According to PBEsol, the (11$\bar{2}$0) surface plane of Al$_{6}$Zn$_{8}$Cu$_{3}$Sc$_{2}$ [R$\bar{3}$m, #166] has an E$_{surf}$ of 1.2 J/m².
At the r²SCAN level, the CoFeGe2 (10-1) surface [P21] shows an E$_{surf}$ of 1.1 J/m².
At the r²SCAN level, the PbDy2N (20-21) surface [P63/mmc] shows an E$_{surf}$ of 1.1 J/m².
According to r²SCAN, the (0001) surface plane of Si$_{19}$As$_{4}$ [P3m1, #156] (remark: may be polar) has an E$_{surf}$ of 1.3 J/m².
According to r²SCAN+rVV10, the (215) surface of La3Al2O7 [I4/mmm] has an E$_{surf}$ of 1.6 J/m².
At the r²SCAN+rVV10 level, the (201) surface of SbAsTe3 [C2/m] shows an E$_{surf}$ of 0.2 J/m².
At the r²SCAN+rVV10 level, the (132) surface plane of CdMg$_{2}$Te$_{3}$ [Imm2, #44] shows an E$_{surf}$ of 0.4 J/m².
At the r²SCAN+rVV10 level, the (001) surface plane of TaHgLiS$_{4}$ [I$\bar{4}$, #82] shows an E$_{surf}$ of 0.3 J/m².
According to r²SCAN, the (210) surface plane of Ru$_{2}$LiSi [Fm$\bar{3}$m, #225] has an E$_{surf}$ of 1.9 J/m².
At the r²SCAN level, the (11$\bar{2}$) surface plane of Al$_{7}$Ga$_{5}$O$_{17}$ [Cm, #8] (remark: perhaps lowered by a distortion) shows an E$_{surf}$ of 1.2 J/m².
At the r²SCAN level, the (310) surface plane of Mg$_{4}$B$_{6}$O$_{13}$ [I$\bar{4}$3m, #217] (remark: may be polar) shows an E$_{surf}$ of 1.7 J/m².
According to r²SCAN, the (211) surface plane of WV$_{3}$ [Fm$\bar{3}$m, #225] has an E$_{surf}$ of 2.9 J/m².
According to r²SCAN+U, the (10-10) surface of CsFeF6 [R-3] (remark: perhaps lowered by a distortion) has an E$_{surf}$ of 0.1 J/m².
According to r²SCAN, the (11-20) surface of Pb4Zr3TiO12 [R3m] has an E$_{surf}$ of 1.1 J/m².
According to r²SCAN+rVV10, the (100) surface plane of SOF$_{2}$ [Pmn2$_{1}$, #31] has an E$_{surf}$ of 0.1 J/m².
At the r²SCAN level, the (10$\bar{1}$) surface plane of W$_{4}$YLa$_{3}$B$_{16}$ [Pm, #6] (remark: may be polar) shows an E$_{surf}$ of 2.3 J/m².
At the r²SCAN+rVV10 level, the (101) surface of NaAlS2 [Pbca] shows an E$_{surf}$ of 0.7 J/m².
At the r²SCAN level, the (112) surface plane of TiHfO$_{4}$ [I4$_{1}$/amd, #141] shows an E$_{surf}$ of 1.1 J/m².
At the r²SCAN level, the (331) surface plane of PbRa$_{2}$ [Fm$\bar{3}$m, #225] shows an E$_{surf}$ of 0.4 J/m².
According to r²SCAN+rVV10, the (01$\bar{1}$8) surface plane of Si$_{6}$O$_{9}$N$_{2}$ [R$\bar{3}$c, #167] has an E$_{surf}$ of 1.7 J/m².
According to r²SCAN, the (111) surface of AuCu3-type ScIn3 [Pm-3m] has an E$_{surf}$ of 0.6 J/m².
At the r²SCAN level, the (0001) surface plane of BiTe$_{4}$I [P3m1, #156] shows an E$_{surf}$ of 0.0 J/m².
According to r²SCAN, the (110) surface of HgCd3In2As2S4 [Pmn21] has an E$_{surf}$ of 0.5 J/m².
According to PBEsol, the (010) surface plane of SnTa$_{3}$ [Cmcm, #63] has an E$_{surf}$ of 1.1 J/m².
At the r²SCAN+rVV10 level, the (100) surface plane of XeF$_{2}$ [I4/mmm, #139] shows an E$_{surf}$ of 0.2 J/m².
According to PBEsol, the (02$\bar{2}$1) surface plane of Ga$_{2}$Ir$_{2}$Si [P$\bar{3}$m1, #164] has an E$_{surf}$ of 1.4 J/m².
According to r²SCAN, the (111) surface plane of GaMgLi$_{2}$ [P$\bar{4}$3m, #215] has an E$_{surf}$ of 0.8 J/m².
At the r²SCAN level, the (0001) surface plane of Cd$_{3}$Ag [P6$_{3}$/mmc, #194] shows an E$_{surf}$ of 0.7 J/m².
According to r²SCAN, the (012) surface plane of NiCoZr$_{2}$GeSb [I2$_{1}$2$_{1}$2$_{1}$, #24] (no spin) has an E$_{surf}$ of 2.0 J/m².
At the r²SCAN level, the (0001) surface of Sr3Al2O6 [R3c] (remark: perhaps lowered by a distortion) shows an E$_{surf}$ of 1.2 J/m².
At the PBEsol level, the (10$\bar{1}$4) surface plane of Mo$_{2}$VTi$_{2}$C$_{4}$ [P$\bar{3}$m1, #164] shows an E$_{surf}$ of 2.2 J/m².
According to r²SCAN, the (100) surface plane of MoTi$_{3}$ [Immm, #71] has an E$_{surf}$ of 2.1 J/m².